r2SCAN gives Ag2Sc3Mg (P4/mmm) a mean atomic volume of 21.1 Å3/atom. PBEsol gives Ge5SnN8 (R-3m) a Hill-averaged shear modulus G_H of 150.6 GPa, a Hill Young's modulus E_H of 367.1 GPa, a c11 of 447.8 GPa, a c12 of 122.9 GPa and a c13 of 87.39 GPa.